Crystal, Symmetry, Case, Functional, Remark, Result, experimental value
K2O, P42/mnm, -, GGA-PBEsol, -, heat of formation -1.03 eV atom⁻¹, "K2O (anti-fluorite, Fm-3m): formation enthalpy = -86.4 kcal/mol, or -1.25 eV/atom (298 K)"
monoclinic Ag4Sn, C2/m, -, r²SCAN, -, cell volume per atom 18.5 A^3/atom, -
rhombohedral RbFeF6, R-3m, -, GGA-PBEsol, -, mh* (harmonic average over directions) 4.299 m_0; G_VRH 6.73 GPa; Hill-averaged Young's modulus 17.72 GPa; second-order elastic constant C11 28.67 GPa; second-order elastic constant C12 12.32 GPa; second-order elastic constant C13 6.74 GPa, -
tetragonal Rb3SeO4F, I4/mcm, constrained to the K3SeO4F lattice, HSE, -, calculated bandgap 6.51 eV, -
cubic Sr2RuAlO6, Fm-3m, -, OFR2, not the ground state, heat of formation -2.46 eV atom⁻¹, -
Cd5Zn3Se6Te2, R3m, -, PET-MAD-S 1.6 (machine-learned potential), -, G_VRH 18.19 GPa; Hill-averaged Young's modulus 48.43 GPa; second-order elastic constant C11 72.97 GPa; second-order elastic constant C12 33.16 GPa; second-order elastic constant C13 32.33 GPa; second-order elastic constant C33 89.62 GPa, -
Nb5V2, I4/mmm, -, r²SCAN, -, a 3.225 Å; unit cell dimension c 22.48 Å; D_calc 8.046 g cm⁻³; mean NN distance 2.765 Å; minimum first-shell distance around V 2.664 Å; distance from V to its farthest first-shell neighbor 3.241 Å, -
Cs2Se5, C2/m, -, r²SCAN, -, Debye temperature ΘD from the average sound velocity 137.7 K, -
monoclinic LiLu2NbO6, P21/c, -1.6% equibiaxial strain in (010), HISS+SOC, -, calculated minimum direct energy gap 6.062 eV, -
monoclinic CoInCu4, Pm, -, GGA-PBEsol, -, D_calc 9.307 g cm⁻³; mean NN distance 2.499 Å; a 4.391 Å; b 2.770 Å; unit cell dimension c 6.306 Å; β angle of the conventional unit cell 95.48 °, -
monoclinic C8H12, C2/c, -, DFT-LDA, doubtful, average electron effective mass 2.84 m_0, -
rhombohedral Ba3Cr2O8, R-3m, +2.25% equibiaxial strain in (10-10), AM05, -, net magnetic moment μ 0.15 μ_B/atom, -